First-principles data

Task: estimate the r2SCAN meta-GGA result for Ge incorporated on the Ga sublattice (Ge_Ga) in AgCd2GaSe4 [I-42m, #121] (1 out of 5) (remark: doubtful: the moment doesn't fit the electron count, so bands are partly filled on this k-mesh).
Answer: net μ_spin per cell 0.750 μB and largest local magnetic moment (spin contribution) 0.124 μB

Task: estimate the DFT-LDA result for Rh4NiSi2 [R-3m, #166].
Answer: electronic DOS in a window of about ±0.4 eV centered on the Fermi energy 0.836 states/eV per atom

Q: What does SG4 give for Ni2CuTe2S4 [Cm, #8] (remark: doubtful: it includes the strain energy of another functional's geometry)?
A: The mixing energy relative to Ni2CuTe6 and Ni2CuS6 in the C2/m structure is 28.52 meV per atom.

Task: estimate the r2SCAN meta-GGA result for a (100) surface slab of Fe2Pt2Ni5 (~12 Å thick, indexed on the ordered crystal's axes, outermost Ni replaced by Co).
Answer: electron work function 4.80 eV